DFT results

amorphous indium zinc oxide with an atomic In:Zn ratio of 5:1, O atom (bonded to 3 In and 1 Zn; to 3 In without the defect; 3.10 Å from the defect) at an O vacancy holding one H (charge -1; as H on metal; the missing O was bonded to 4 In; nearest metals In at 2.0 Å, In at 2.2 Å, In at 2.3 Å, In at 2.4 Å and Zn at 3.3 Å)
functional: r²SCAN
remark: such values missed their lab check; a learned potential made the glass; it may ionize in a larger cell; metals trap two of the electrons, and in HSE06 such forms are almost never as stable as charge +1
¹⁷O quadrupolar coupling constant C_Q: -0.89 MHz
η (EFG): 0.49

4H-SiC (P63mc), defect pair of substitutional S on the C site and a missing Si atom, on the hexagonal site of C and the quasi-cubic site of Si, net spin 2 μB at charge 0 and 1 μB at charge -1
functional: DD-r2SCAN + one-dimensional multiphonon theory with HSE06 coupling
remark: the spin is unsure; from an extrapolated curve; such values missed their lab check badly, and real capture can be far faster
σ_n(T = 300 K) for direct multiphonon capture of an electron at a defect of charge 0: 3.7e-21 cm²

ZrHfO4 (Pc), substitutional Co on the Hf site, polar orthorhombic phase, Hf and Zr in alternate (001) planes, charge 0, spin 5/2, about C1 symmetry, nucleus: Hf with 7 O at 2.01 to 2.35 Å, 3.97 Å from the atom with the most spin
functional: PBEsol on HSE06 geometries
remark: hardly checked against measurements for such a metal; a lower, rearranged state exists; the isotropic part lacks core polarization
¹⁷⁷Hf isotropic hyperfine parameter a_iso: -1.11 MHz
dipolar ¹⁷⁷Hf hyperfine coupling constant T (A∥ = a_iso + 2T): -0.14 MHz

bare rhodium (111) substrate, band of the antisymmetric C-H stretch of CH3 bonded to Al and Rh (2 modes per cell) at the reacting site before the step Cl* + AlMe2* → AlMe2Cl (earlier: AlMe2Cl monomer dissociates at its bond to Cl), 1.0 nm² cell
functional: GGA-PBEsol
remark: not checked against measurements
IR intensity per cell from the dynamic dipole normal to the surface: 2.0 km/mol